Crystal  Symmetry  Case  Theory  Work function [eV]
(110) MoNi2Ru2 surface  I4mm  5.5 Å film  v2-sregTM  4.79